SiO2(101) (α-cristobalite, 4.9 single silanols/nm²), reaction O-AlMe(OiPr)* + OH → O-Al(OiPr)(CH2)* + H2O (hydrogen abstraction by a radical; following O-H* + AlMe2(OiPr) → O-AlMe(OiPr)* + CH4; the grafted Al is bonded to one O and one OH of the surface), simulation box cross-sectional area: 1.63 nm2 / HSE06-D3(BJ)//r²SCAN+rVV10 / calculated thin-slab band gap with surface states for the starting surface 6.21 eV / ε_HOMO of the starting slab relative to the vacuum level -7.51 eV / lowest unoccupied eigenvalue of the slab prior to the step (E_vac = 0) -1.30 eV / calculated HOMO–LUMO gap of the thin slab after reaction (including surface states, any gaseous by-product removed) 3.83 eV / energy of the slab's highest occupied state with respect to vacuum after reaction and desorption of any gaseous byproduct -6.50 eV / vacuum-referenced LUMO level of the slab after the step and desorption of any gaseous product -2.67 eV